DFT results

With HSE06 hybrid DFT, we obtain for substitutional osmium on the aluminum site (Os_Al) in wurtzite AlN (charge -1, spin 1, about C3v symmetry, nucleus: N with 3 Al at 1.82 to 1.85 Å and 1 Os at 2.12 Å, 2.12 Å from the atom with the most spin, mean of 3 alike) a net p spin on the atom (in its PAW sphere) of 0.048 electrons. Calculations on the yttrium–vacancy complex (Y_Hf–Vac_O) in polar orthorhombic HfO2 [Pca21] (charge +2, spin 1/2, on the O site with 3 Hf at a mean 2.10 Å, about C1 symmetry, nucleus: O with 3 Hf at 2.03 to 2.18 Å, 4.95 Å from the atom with the most spin) with HSE06 hybrid DFT (remark: the electron may be partly the host's own) yield a net p spin on the atom (in its PAW sphere) of 0.017 electrons. Calculations on the nitrogen–gallium complex (N_O–Ga_i) in monoclinic Ga2O3 (charge +1, spin 1/2, on the O site with 3 Ga at a mean 1.87 Å, about Cs symmetry, nucleus: O with 3 Ga at 1.81 to 1.94 Å, 4.41 Å from the atom with the most spin, mean of 4 alike) with HSE06 hybrid DFT (remark: this charge is never the stable one) yield a net p spin on the atom (in its PAW sphere) of 0.002 electrons. Calculations on the carbon–silicon complex (C_O–Si_Al) in corundum (Al2O3) (charge +2, spin 1/2, about C1 symmetry, nucleus: O with 3 Al at 1.88 to 2.00 Å and 1 Si at 1.92 Å, 2.75 Å from the atom with the most spin) with HSE06 hybrid DFT yield a net p spin on the atom (in its PAW sphere) of 0.015 electrons. Calculations on the nitrogen–strontium complex (N_O–Sr_Hf) in ordered Hf0.5Zr0.5O2 [Pc] (polar orthorhombic phase, Hf and Zr in alternate (001) planes, charge 0, spin 1/2, on the O site with 2 Hf and 1 Zr at a mean 2.11 Å, about C1 symmetry, nucleus: N with 1 O at 1.38 Å, 1 Hf at 2.17 Å, 1 Zr at 2.19 Å and 1 Sr at 2.70 Å, part of the defect and with the most spin) with HSE06 hybrid DFT yield a net p spin on the atom (in its PAW sphere) of 0.506 electrons.